DFT results

Calculations on CaAu2In (P4/mmm) with MS2 yield a formation enthalpy of -0.51 eV atom⁻¹. With GGA-PBEsol, we obtain for YSc3Ga2N6 (P2/m) a formation enthalpy of -1.28 eV atom⁻¹. Calculations on Cu2CdSiSe3Te (Cm) with HSE yield a formation enthalpy of -0.47 eV atom⁻¹. Calculations on Ca2La4Pd3Pt3 (I4/mmm) with optB88-vdW (remark: doubtful: it includes the strain energy of another functional's geometry) yield a formation enthalpy of -1.00 eV atom⁻¹. With rev-vdW-DF2, we obtain for Pt3Pd3Ge2Si (P-6) (remark: doubtful: it includes the strain energy of another functional's geometry) a formation enthalpy of -0.46 eV atom⁻¹. With DFT-LDA, we obtain for BeZn3Se4 (P-43m) (remark: doubtful: it includes the strain energy of another functional's geometry) a formation enthalpy of -0.68 eV atom⁻¹. With GGA-PBEsol, we obtain for Cd2MnS3 (P63mc) (remark: not the ground state) a formation enthalpy of -0.56 eV atom⁻¹. With HSE, we obtain for MnCoPtNi (Pmmm) a formation enthalpy of -0.50 eV atom⁻¹. Calculations on Ag2TlPO4 (I-42m) with r²SCAN yield a formation enthalpy of -1.38 eV atom⁻¹. Calculations on CsBC (P-6m2) with GGA-PBEsol yield a formation enthalpy of 0.67 eV atom⁻¹. Calculations on SrNi4O8 (R-3m) with r²SCAN yield a formation enthalpy of -1.38 eV atom⁻¹. Calculations on Na2SrSnTe4 (I-42m) with r²SCAN yield a formation enthalpy of -1.01 eV atom⁻¹. Calculations on AlNbO4 (aluminium niobate) (I41md) with r²SCAN+rVV10 yield a formation enthalpy of -3.09 eV atom⁻¹. With MS-PBEl, we obtain for PdPtS2 (Pmmm) a formation enthalpy of -0.33 eV atom⁻¹. With rSCAN, we obtain for AlGa3Te6 (P1) (remark: doubtful: it includes the strain energy of another functional's geometry) a formation enthalpy of -0.44 eV atom⁻¹. Calculations on HgTlBiSnBr4 (Cm) with SG4 (remark: doubtful: it relaxed to a cell whose proportions differ from the given one's by over 8%) yield a formation enthalpy of -0.55 eV atom⁻¹. With r²SCAN, we obtain for Ti2MoGa (Fm-3m) a formation enthalpy of -0.39 eV atom⁻¹. With r²SCAN, we obtain for LiZnP (P4/nmm) a formation enthalpy of -0.57 eV atom⁻¹. Calculations on K4ZnSb2 (R-3m) with HSE yield a formation enthalpy of -0.50 eV atom⁻¹. Calculations on Ti4S5O (C2) with HSE yield a formation enthalpy of -1.66 eV atom⁻¹. Calculations on YScAgIn (F-43m) with GGA-PBEsol yield a formation enthalpy of -0.43 eV atom⁻¹. Calculations on AuInTe2 (P1) with r²SCAN+SOC yield a formation enthalpy of -0.26 eV atom⁻¹. Calculations on BaZnCu2P2 (P-3m1) with DFT-LDA yield a formation enthalpy of -0.49 eV atom⁻¹. With HSE, we obtain for Zr3TaN (Pm-3m) a formation enthalpy of -0.71 eV atom⁻¹. With r²SCAN, we obtain for Mg3Ir2Ag (P4/mmm) a formation enthalpy of -0.31 eV atom⁻¹. Calculations on Y2AuPd (Fm-3m) with HSE (remark: doubtful: it includes the strain energy of another functional's geometry) yield a formation enthalpy of -0.95 eV atom⁻¹. With GGA-PBEsol, we obtain for Sc2Al2AsS3 (Imm2) a formation enthalpy of -1.13 eV atom⁻¹. With PET-OMat-S (machine-learned potential), we obtain for TaAgAl (P4/nmm) a formation enthalpy of -0.08 eV atom⁻¹. With r²SCAN+rVV10, we obtain for Sc2Se2Te (Immm) (remark: doubtful: it includes the strain energy of another functional's geometry) a formation enthalpy of -1.77 eV atom⁻¹. Calculations on HgCuSTe (R3m) with DFT-LDA yield a formation enthalpy of -0.09 eV atom⁻¹. Calculations on BaSrPtO3 (C2/m) with HSE yield a formation enthalpy of -2.08 eV atom⁻¹. With vdW-DF-cx, we obtain for La3GaO (P4/mmm) a formation enthalpy of -1.43 eV atom⁻¹.